Calculated properties

Crystal & Space group & Theory & Result \\
\hline
Na8CmO6 & P-1 & r2SCAN & electron density of states mass 3.4 m_e; effective density of conduction states at 300 K 1.6e+20 per cm³; distance to the next conduction band of its spin 2.34 eV; distance to the conduction bottom of the other spin 2.06 eV; hole mass 6.3 m_e; hole density of states mass 7.9 m_e \\
VCsH$_{2}$Cl$_{8}$ & No. 12 & r²SCAN+rVV10 & electron density of states mass 6.0 m_e; effective density of conduction states at 300 K 3.7e+20 per cm³; distance to the next conduction band 0.00 eV; hole mass 2.0 m_e; hole density of states mass 5.2 m_e; effective density of valence states at 300 K 2.9e+20 per cm³ \\
Sr$_{2}$Ga$_{2}$F$_{10}$·H$_{2}$O & No. 64 & r2SCAN & electron density of states mass 0.59 m_e; effective density of conduction states at 300 K 1.1e+19 per cm³; distance to the next conduction band 0.89 eV; hole mass 12 m_e; hole density of states mass 7.0 m_e; effective density of valence states at 300 K 4.7e+20 per cm³ \\
PuInAcO$_{6}$ & No. 163 & r2SCAN & electron density of states mass 17 m_e; effective density of conduction states at 300 K 1.8e+21 per cm³; distance to the next conduction band of its spin 0.00 eV; distance to the conduction bottom of the other spin 0.66 eV; hole mass 6.4 m_e; hole density of states mass 8.2 m_e \\
Ga2HgBaCl8 & R-3 & r²SCAN+rVV10 & electron density of states mass 1.0 m_e; effective density of conduction states at 300 K 2.5e+19 per cm³; distance to the next conduction band 0.37 eV; hole mass 9.3 m_e; hole density of states mass 15 m_e; effective density of valence states at 300 K 1.5e+21 per cm³ \\
C$_{12}$H$_{19}$CuN$_{5}$O$_{2}$S & No. 2 & r²SCAN+rVV10 & electron density of states mass 16 m_e; effective density of conduction states at 300 K 1.6e+21 per cm³; distance to the next conduction band of its spin 0.19 eV; hole density of states mass 15 m_e; effective density of valence states at 300 K 1.4e+21 per cm³; distance to the next valence band of its spin 0.67 eV \\
orthorhombic barium metaniobate & No. 20 & r2SCAN & electron density of states mass 5.4 m_e; effective density of conduction states at 300 K 3.2e+20 per cm³; distance to the next conduction band 0.00 eV; hole mass 6.2 m_e; hole density of states mass 7.5 m_e; effective density of valence states at 300 K 5.2e+20 per cm³ \\
HgCdTe2 & P-4m2 & r²SCAN+rVV10 & electron density of states mass 0.033 m_e; effective density of conduction states at 300 K 1.5e+17 per cm³; distance to the next conduction band 2.16 eV; hole mass 0.53 m_e; hole density of states mass 1.4 m_e; effective density of valence states at 300 K 3.9e+19 per cm³ \\